Q: What does r2SCAN+rVV10//rev-vdW-DF2 give for the reaction Ir(EtCp)(cod)* + O* → Ir(cyclo[CH2CH2CHCHCH2CHCHCH])(EtCp)* + OH* on Ir(100) (cod: 1,5-cyclooctadiene) (remark: the same calculation in rev-vdW-DF2 missed its lab check)?
A: The activation energy relative to the separately adsorbed reactants is 1.02 eV.

Q: What does optB88-vdW//rev-vdW-DF2 give for the surface step CHCHCHCHCHCH* + O* → CHCHCHCCHCH* + OH* on the (100) face of rhodium (remark: the same calculation in rev-vdW-DF2 missed its lab check)?
A: The activation energy relative to the separately adsorbed reactants is 1.67 eV.

Q: What does optB88-vdW//rev-vdW-DF2 give for Al(CH3)3* + MoO2I2* → Al(CH3)3I* + MoO2I* on Mo(111) (remark: the same calculation in rev-vdW-DF2 missed its lab check; a bond is so stretched that an adsorbate may be little more than its pieces; the barrier may be far too high, as the path may not begin at the reactant's lowest pose; only an estimate, as no saddle converged; further bonds break past the saddle)?
A: The activation energy relative to the separately adsorbed reactants is 3.17 eV.

Q: What does RPBE//rev-vdW-DF2 give for the reaction Ru(CH2CHCHCH2)(PhEt)* + O* → Ru(cyclo[C(CH2CH2)CHCHCHCHCH])(CH2CHCHCH2)* + OH* on Ru(10-15) precovered with 5.9 O per nm² (1.69 nm² cell, PhEt: ethylbenzene) (remark: the layer rearranges into a higher form than its reference, and a lower one may exist; the search may have missed a lower arrangement of the layer; further bonds break past the saddle)?
A: The activation energy relative to the separately adsorbed reactants is 2.11 eV.

Task: estimate the rev-vdW-DF2 result for RuF5* + Al* → RuF4* + AlF* on the Al/Ru-terminated RuAl(110) surface (remark: this method missed its lab check; the top lies below the separated reactants or products).
Answer: activation energy relative to the separately adsorbed reactants -0.04 eV